DFT results

formula & symmetry & system & method & remark & ΔHf [eV/atom] & lab value \\
\hline
zinc orthogermanate & I-42d & - & r2SCAN & - & -1.76 & - \\
Cu3Al3SiSe8 & P-4 & - & MS2 & doubtful: it includes the strain energy of another functional's geometry & -0.59 & - \\
RuOs3Te4Se4 & C2/m & - & PET-MAD-S 1.6 (machine-learned potential) & - & -0.20 & - \\
Y3Te2S2 & C2/m & - & HSE06 & doubtful: it includes the strain energy of another functional's geometry & -1.99 & - \\
dilithium sulfide & P63/mmc & - & LDA & doubtful: it includes the strain energy of another functional's geometry & -1.28 & Li2S (Fm-3m): formation enthalpy = -441 kJ/mol (298 K) \\
Ni4Al & Imma & - & LDA & doubtful: it includes the strain energy of another functional's geometry & -0.31 & - \\
Ba3Mg2In7 & R-3m & - & LDA & doubtful: it includes the strain energy of another functional's geometry & -0.46 & - \\
Ca6Sc2N2Bi3Sb & C2 & - & PBEsol & - & -1.16 & - \\
TaMo2S3Se3 & Cm & - & r²SCAN+D3(BJ) & - & -0.97 & - \\
BaSr2CrF8 & P-1 & - & r²SCAN+rVV10 & - & -3.83 & - \\
tolovkite (IrSbS) & P213 & - & r2SCAN & - & -0.60 & - \\
Ti6Co7 & R-3m & - & MACE-MPA-0 (machine-learned potential) & - & -0.31 & - \\
RbNa2AsCl6 & R-3 & - & PBEsol & - & -1.45 & - \\
HfAu5 & C2/m & - & MACE-MPA-0 (machine-learned potential) & - & -0.29 & - \\
Nb4Rh4As3P & Pm & - & r2SCAN & - & -0.75 & - \\
Mo2SSe2Te & Cm & nanosheet, layer number N = 1 & r²SCAN+D3(BJ) & - & -0.62 & - \\
Hf3Se4Te2 & C2/m & nanosheet, layer number N = 1 & r²SCAN+D3(BJ) & - & -1.27 & - \\
MgNi5P2 & Immm & - & r2SCAN & - & -0.51 & - \\
Sc3S2 & R-3m & - & PBEsol & - & -1.61 & - \\
Y3Rh2In & P4/mmm & - & PET-MAD-S 1.6 (machine-learned potential) & - & -0.82 & - \\
Mn2Fe2Pt4Ni5 & Cm & - & r2SCAN & - & -0.28 & - \\
TiVO3 & P21/m & - & PBEsol & - & -2.64 & - \\
Nb2Te3Se3 & Pm & - & HSE06+D3(BJ) & doubtful: it includes the strain energy of another functional's geometry & -0.56 & - \\
LaY4Ag & P4/mmm & - & mBEEF & doubtful: it includes the strain energy of another functional's geometry & -0.10 & - \\
Hf3ZrZn2In5 & Pm & - & PBEsol & - & -0.25 & - \\
In3Te & Pnma & - & PET-OMAD-S (machine-learned potential) & - & -0.11 & - \\
In4Te3S & Pm & - & PBEsol & - & -0.30 & - \\
Co3Si2Ge & P-3m1 & - & mBEEF & - & -0.29 & - \\
InSnBr3 & R-3 & - & r2SCAN & doubtful: it includes the strain energy of another functional's geometry & -0.88 & - \\
TiCo8 & I4/mmm & - & PBEsol & - & -0.09 & - \\
Ru2CoCuAl4 & P4mm & - & r2SCAN & doubtful: it includes the strain energy of another functional's geometry & -0.57 & - \\
Y2ScIn3Se6 & C2/m & - & r²SCAN+rVV10 & doubtful: it includes the strain energy of another functional's geometry & -1.46 & - \\